Calculated properties

Calculations on the reaction O-Al(iBu)2* + H2O → O-Al(iBu)(OH)* + isobutane (co-reactant's ligand exchange; following O-H* + Al(iBu)3 → O-Al(iBu)2* + isobutane; the grafted Al is bonded to one O and one OH of the surface) on α-cristobalite SiO2(101) with 4.9 single silanols per nm² (1.63 nm² cell) with HSE06-D3(BJ)//r²SCAN+rVV10 (remark: r2SCAN+rVV10 missed its lab check on barriers) yield an activation barrier (from the adsorbed state) of 0.73 eV, a transition-state energy (relative to the separated reactants) of -0.20 eV and a reverse barrier (from the adsorbed products) of 1.18 eV.